Calculated properties

Crystal & Space group & Case & Theory & Remark & Result \\
\hline
c-BN & - & manganese replacing boron, net spin 2 μB at charge +2 and 1 μB at charge +1 & r2SCAN meta-GGA & - & total mass-weighted distortion ΔQ (+2/+1) 0.37 amu^½ Å; largest single-atom relaxation between charge states +2 and +1 0.03 Å \\
aqueous-phase Si–N bond scission by F⁻/NH4⁺ in the SiN_x model cluster Si(NH2)F2-NHSiH3 & - & 3 further explicit waters, etchant at 1 mol/L, its parts already together, an alternative to the lowest path found, associative path & LC-ωPBE-D3(BJ)/SMD//B3LYP-D4 & this method missed its lab check; the vibrations don't confirm a saddle; ωB97M-V's Si-N barriers are far below those from measured etch rates & overall free-energy barrier ΔG‡ (25 °C, largest climb from the reactants or any earlier minimum) 33.3 kJ/mol \\
an isolated pair of neutral Re and Tl atoms & - & lowest electronic state found, spin-unrestricted & scalar-relativistic Hartree-Fock & unlike r2SCAN's & net number of unpaired electrons at 0.6 Å 2; net number of unpaired electrons at 0.8 Å 2; net number of unpaired electrons at 0.9 Å 2; net number of unpaired electrons at 1.6 Å 4; net number of unpaired electrons at 1.8 Å 4 \\
amorphous In-Ga-O with In:Ga = 3:1 & - & Ga atom (bonded to 5 O at 1.85 to 2.05 Å), defect-free, quenched sample 5 & r2SCAN with semicore states & such values missed their lab check; a learned potential made the glass; the sign means little, as η is near 1 & ⁷¹Ga quadrupole coupling C_Q (eQV_zz/h) 6.9 MHz \\
one Cs atom on free-standing monolayer 1T-TiS2 with one S vacancy in the upper face & - & at the transition state for passing through & r2SCAN+rVV10 & - & Δz from the sheet mid-plane (positive upward) 0.01 Å; q_Bader(Cs) 0.73 e; distance of closest approach between Cs and Ti atoms 2.96 Å; distance of closest approach between Cs and S atoms 3.05 Å; sheet distortion energy (E_dist) 4.85 eV \\
a-In–Ga–Zn–O with cation ratio In:Ga:Zn = 1:2:1 & - & O atom (of a hydroxyl; neighbours Zn at 2.02 Å (which has 4 O), In at 2.22 Å (6 O), In at 2.28 Å (6 O); H at 0.989 Å; 0.99 Å from the defect) at interstitial H (charge -1; as a hydroxyl; nearest metals Zn at 2.3 Å, Ga at 2.6 Å, In at 2.7 Å, In at 2.7 Å and In at 2.8 Å) & HSE06 on r2SCAN geometries & such values missed their lab check; a learned potential made the glass; metals trap two of the electrons, and in HSE06 such forms are almost never as stable as charge +1; includes a lasting rearrangement of the glass & C_Q(¹⁷O) -4.67 MHz; EFG asymmetry parameter η 0.77 \\
orthorhombic Hf0.5Zr0.5O2(100)/amorphous SiO2 stack & - & O atom (bonded to 2 Hf at 2.12 to 2.20 Å and 2 Zr at 2.15 to 2.21 Å; 2.4 Å from the defect's centre; 5.2 Å into the orthorhombic Hf0.5Zr0.5O2 from the interface) at an O vacancy (charge -2; 5.9 Å into the orthorhombic Hf0.5Zr0.5O2 from the interface) in a stack & PBEsol ΔSCF on HSE06 geometries & atoms' shifts narrowly missed their lab check; one small model of the interface; the alloy is an ordered stand-in & O 1s core-level binding-energy shift relative to the mean line inside the defect-free orthorhombic Hf0.5Zr0.5O2 0.03 eV; O 1s initial-state shift relative to the mean line in orthorhombic-phase Hf0.5Zr0.5O2 without the defect 0.09 eV; screening part of the O 1s XPS chemical shift, measured from the mean line position within the orthorhombic Hf0.5Zr0.5O2 with the defect absent -0.06 eV \\
HfZrO4 & Pc & defect pair of aluminum replacing zirconium and tungsten replacing hafnium, polar orthorhombic phase, Hf and Zr in alternate (001) planes, charge -2, spin 3/2, about C1 symmetry, nucleus: W with 6 O at 2.08 to 2.24 Å, part of the defect and with the most spin & PBEsol on HSE06 geometries & transition-metal guests' couplings missed their lab check; the orbital term is left out, and may be large; the isotropic part lacks core polarization & anisotropic ¹⁸³W hyperfine coupling constant b (A∥ = a + 2b) -2.93 MHz \\
the aqueous cleavage of the Si-Si bond of Si(OH)3-Si(GeH3)3 (a cluster model of SiGe) by F⁻ & - & 3 further explicit waters, etchant at 1 mol/L, associative path & ωB97M-V/C-PCM//B3LYP-D4 & this method missed its lab check & G(reactant complex) − G(separated reactants) at 25 °C 7.2 kJ/mol; first transition-state free energy referenced to the reactants at infinite separation (silicon–fluorine bond formation, 25 °C) 40.0 kJ/mol; relative free energy ΔG of the adduct IM1 at 25 °C (separated reactants taken as zero) 24.6 kJ/mol; Gibbs free energy ΔG at 25 °C of the second transition state, in which the Si–Si bond breaks, referenced to infinitely separated reactants 24.2 kJ/mol; G_rel of intermediate 2 after bond scission and attachment of a new group to the center (25 °C, reference: separated reactants) -10.7 kJ/mol; Gibbs free energy of TS3 (H transfer) relative to the separated reactants at 25 °C 12.0 kJ/mol \\
Si* on Ru(0001) with 11.8 pre-adsorbed Si* per nm² & - & 1.02 nm² cell & rev-vdW-DF2 & the layer has a lower arrangement that the search missed & d_min(Si_ads-Si_surf) 2.35 Å; shortest Si-Ru distance (adsorbate Si, surface Ru) 2.86 Å \\
bare Ta(110) surface & - & surface Ta atom (bonded to 10 Ta, and to 2 C of the adsorbate; 0.1 Å above the adsorbate-free surface's top heavy atom; one of 3 alike) beside the adsorbed product of the step RuCp2 → Ru(C5H5)* + C5H5*, coverage 0.81 per nm² & r2SCAN+rVV10 & the product may have lower forms & smallest bond length d(Ta–Ta) 2.79 Å; largest bond length d(Ta–Ta) 3.42 Å; minimum Ta–C bond distance to the adsorbed species 2.35 Å; d_max(Ta–C) to the adsorbate 2.43 Å \\
C & Fd-3m & Ru on C's site, charge +1, spin 1/2, about D2d symmetry, nucleus: Ru with 12 C at 1.82 to 2.58 Å, part of the defect and with the most spin & HSE06 hybrid DFT & transition-metal guests' couplings missed their lab check; the orbital term is left out, and may be large & ¹⁰¹Ru A-tensor principal component (smallest in magnitude) -30.7 MHz; principal ¹⁰¹Ru hyperfine coupling constant (intermediate in magnitude) 71.1 MHz; ¹⁰¹Ru A-tensor eigenvalue with the largest absolute value 71.1 MHz; core-polarization contribution to the ¹⁰¹Ru Fermi-contact hyperfine term 19.6 MHz \\